DFT results

crystal & system & method & IP [eV] \\
\hline
chalcopyrite zinc tin arsenide & (110) surface, film thickness 8.3 Å & HSE06 & 5.24 \\